{"formula": "Al5CuNi2Ti2", "sg": "P4/mbm", "xc": "PBEsol", "lowest ω_opt(Γ) (< 0 if imaginary) [cm^-1]": 87.13}